Computed values

crystal & symmetry & method & result \\
\hline
hexagonal SrRh$_2$Si & P6$_3$/mmc & DFT (r2SCAN) & mean Bader basin volume V$_{Bader}$ of Sr 17.0 Å³; mean Bader basin volume V$_{Bader}$ of Rh 20.7 Å³; mean Bader basin volume V$_{Bader}$ of Si 12.8 Å³ \\
tetragonal Tl$_9$InTe$_6$ & I4/m & r²SCAN+rVV10 & mean Bader basin volume V$_{Bader}$ of Tl 28.7 Å³; mean Bader basin volume V$_{Bader}$ of In 21.2 Å³; mean Bader basin volume V$_{Bader}$ of Te 37.9 Å³ \\
LaAu5 & F-43m & DFT (r2SCAN) & mean Bader basin volume V$_{Bader}$ of La 20.0 Å³; mean Bader basin volume V$_{Bader}$ of Au 20.5 Å³ \\
tetragonal Ba$_5$Ga$_2$Bi & I4/mcm & DFT (r2SCAN) & mean Bader basin volume V$_{Bader}$ of Ba 35.9 Å³; mean Bader basin volume V$_{Bader}$ of Ga 43.7 Å³; mean Bader basin volume V$_{Bader}$ of Bi 62.6 Å³ \\
orthorhombic LaAl & Cmcm & DFT (r2SCAN) & mean Bader basin volume V$_{Bader}$ of La 26.2 Å³; mean Bader basin volume V$_{Bader}$ of Al 27.0 Å³ \\
Hf2MoB2 & P4/mbm & DFT (r2SCAN) & mean Bader basin volume V$_{Bader}$ of Hf 12.4 Å³; mean Bader basin volume V$_{Bader}$ of Mo 17.5 Å³; mean Bader basin volume V$_{Bader}$ of B 12.1 Å³ \\
cubic Fe$_2$HfSn & Fm$\bar{3}$m & DFT (r2SCAN) & mean Bader basin volume V$_{Bader}$ of Fe 14.5 Å³; mean Bader basin volume V$_{Bader}$ of Hf 14.1 Å³; mean Bader basin volume V$_{Bader}$ of Sn 19.4 Å³ \\
Cs3LuSb2O6 & P-3m1 & DFT (r2SCAN) & mean Bader basin volume V$_{Bader}$ of Cs 33.5 Å³; mean Bader basin volume V$_{Bader}$ of Lu 12.2 Å³; mean Bader basin volume V$_{Bader}$ of Sb 27.3 Å³; mean Bader basin volume V$_{Bader}$ of O 15.8 Å³ \\
Sr2Ni4InGe3 & P-4m2 & DFT (r2SCAN) & mean Bader basin volume V$_{Bader}$ of Sr 17.4 Å³; mean Bader basin volume V$_{Bader}$ of Ni 16.1 Å³; mean Bader basin volume V$_{Bader}$ of In 20.2 Å³; mean Bader basin volume V$_{Bader}$ of Ge 20.2 Å³ \\
monoclinic MnPo$_2$O$_6$ & P2$_1$/c & r²SCAN+U & mean Bader basin volume V$_{Bader}$ of Mn 6.4 Å³; mean Bader basin volume V$_{Bader}$ of Po 17.6 Å³; mean Bader basin volume V$_{Bader}$ of O 14.0 Å³ \\
orthorhombic YCo$_2$SiC & Cmcm & DFT (r2SCAN) & mean Bader basin volume V$_{Bader}$ of Y 13.1 Å³; mean Bader basin volume V$_{Bader}$ of Co 12.4 Å³; mean Bader basin volume V$_{Bader}$ of Si 14.3 Å³; mean Bader basin volume V$_{Bader}$ of C 12.0 Å³ \\
tetragonal Ba$_2$Ag$_2$CoO$_2$Se$_2$ & I4/mmm & DFT (r2SCAN) & mean Bader basin volume V$_{Bader}$ of Ag 19.3 Å³; mean Bader basin volume V$_{Bader}$ of Ba 23.4 Å³; mean Bader basin volume V$_{Bader}$ of Co 11.8 Å³; mean Bader basin volume V$_{Bader}$ of O 13.5 Å³; mean Bader basin volume V$_{Bader}$ of Se 27.5 Å³ \\